Simulation summary

Ca1 Mg1 Mn3 O8 in Cm by revPBE (remark: doubtful: it includes the strain energy of another functional's geometry) => ΔH$_{mix}$ relative to Ca$_2$Mn$_3$O$_8$ (C2/m) and Mg$_2$Mn$_3$O$_8$ (C2/m) 14.28 meV/atom